First-principles data

We ran MACE-MPA-0+D3(BJ) (machine-learned potential) on monoclinic PtSn₃S₂Se₆ (P2/m) and found that its formation energy is -0.41 eV per atom.